Simulation summary

crystal & space group & case & functional & remark & result \\
\hline
gas-phase dissociative ionization e⁻ + AsH2(OSiMe3) → AsH2 + OSiMe3⁺ (rearranged) + 2 e⁻ & - & - & ωB97M-V//ωB97X-D3(BJ) & not checked against measurements & thermochemical threshold energy at 0 K 9.35 eV \\
M-phase (P21/c) ZrO$_{2}$ (111) film with 5 layers of metal ions and vacuum on both sides & - & with 1 HCl taken up on each face per 49 Å² cell & r²SCAN+rVV10 & not checked against measurements & surface energy (mean of both faces, relative to the crystal and free HCl at 0 K) 0.91 J/m²; energy relative to the bulk monoclinic (P21/c) phase and free HCl at 0 K 280.7 meV per cation; energy change from the bare film (per HCl taken up, negative if favorable) -2.017 eV \\
an isolated pair of neutral Ca and I atoms & - & lowest electronic state found, head-on collision, by centre-of-mass energy & scalar-relativistic Hartree-Fock & not checked against measurements & distance of closest approach (at 1 eV) 2.181 Å; distance of closest approach (at 3 eV) 2.073 Å; distance of closest approach (at 10 eV) 1.849 Å; distance of closest approach (at 30 eV) 1.546 Å; distance of closest approach (at 100 eV) 1.184 Å; distance of closest approach (at 300 eV) 0.879 Å \\
a-SiO$_{2}$ slab with 4.1 surface OH per nm² & - & MoO2Cl2 adsorbed on a full inhibitor layer of hexamethyldisilazane (bound by SiMe3(NHSiMe3) + H* → SiC3H9* + SiC3H11N; 2.8 per nm²), 1.45 nm² cell & optB88-vdW//r²SCAN+rVV10 & not checked against measurements; one patch of a glass that a learned potential made; the slab has a lower form & molecular adsorption energy (negative if bound) -0.54 eV \\
a-HfO$_{2}$ slab with 6.7 surface OH per nm² & - & reaction Ru(tmm)(CO)3 → Ru(tmm)(CO)2* + CO (Ru(tmm)(CO)3 = tricarbonyl(trimethylenemethane)ruthenium) at a full inhibitor layer of butylphosphonic acid (bound by BuPO3H2 + OH* → PC4H10O3* + H2O; 3.3 per nm²), 1.19 nm² cell, gas at 10 Pa & transition-state theory on optB88-vdW//r²SCAN+rVV10 & not checked against measurements; a higher saddle may lie on the way; an unconfirmed saddle; an upper limit; one patch of a glass that a learned potential made; with estimated vibrations & log10 of the rate constant of the reaction from the adsorbed state in s⁻¹ (250 °C) -16.9 \\
gas-phase dissociative ionization e⁻ + SiMe2Ph → SiMe2⁺ + Ph + 2 e⁻ & - & - & B2GP-PLYP-D3(BJ)//ωB97X-D3(BJ) & not checked against measurements & thermochemical threshold energy at 0 K 10.91 eV \\
surface reaction cyclo[C(CH$_{2}$CH$_{3}$)CH$_{2}$CH$_{2}$CH$_{2}$CH]* → cyclo[C(CH$_{2}$CH$_{3}$)CH$_{2}$CH$_{2}$CHCH]* + H* on a CsCl-type RuSi(110) surface terminated by both Ru and Si & - & - & harmonic transition-state theory on rev-vdW-DF2 & this method missed its lab check on barriers & log10 of the forward rate constant in s⁻¹ (200 °C) 4.9; log10 of the forward rate constant in s⁻¹ (300 °C) 6.2; log10 of the forward rate constant in s⁻¹ (400 °C) 7.2; log10 of the backward rate constant in s⁻¹ (300 °C, per site at unit coverages) 7.5; log10 of the reaction probability per collision from the gas (300 °C) -4.1 \\
Cu & Fm-3m & Mn on Cu's site & PBEsol & - & local moment on the solute 3.4 μB; change in the total moment from the defect 3.9 μB \\